Simulation summary

## W(110)/m-HfO2(010)/W(110) stack with 5.6 extra O atoms per nm², model's 6 Hf atoms bonded to six O in the monoclinic HfO2(010) in a stack
PBEsol on r2SCAN geometries results
remark: atoms' shifts narrowly missed their lab check; one small model of the interface; the shift's zero is unsure by a few tenths of an eV; the frozen core made Hf's shifts 21% too large in test molecules
average initial-state Hf 4f core-level shift relative to the mean binding energy 3–5.5 Å from the metal in monoclinic HfO2(010): 0.04 eV
lowest Hf 4f binding-energy shift in the initial-state approximation, with respect to the average for atoms 3–5.5 Å from the metal in monoclinic HfO2(010): -0.35 eV
maximum initial-state (IS) Hf 4f core-level binding-energy shift, with zero at the mean line 3–5.5 Å into the monoclinic HfO2(010) from the metal: 0.51 eV

## metal-insulator-metal stack of monoclinic (010) HfO2 with (001) TiN electrodes, model's 33 Hf atoms bonded to seven O in the monoclinic HfO2(010) in a stack
PBEsol on r2SCAN geometries results
remark: atoms' shifts narrowly missed their lab check; one small model of the interface; the stack has a lower, rebuilt form; the shift's zero is unsure by a few tenths of an eV; the frozen core made Hf's shifts 21% too large in test molecules
average initial-state Hf 4f core-level shift relative to the mean binding energy 3–5.5 Å from the metal in monoclinic HfO2(010): 0.22 eV
lowest Hf 4f binding-energy shift in the initial-state approximation, with respect to the average for atoms 3–5.5 Å from the metal in monoclinic HfO2(010): -0.20 eV
maximum initial-state (IS) Hf 4f core-level binding-energy shift, with zero at the mean line 3–5.5 Å into the monoclinic HfO2(010) from the metal: 0.56 eV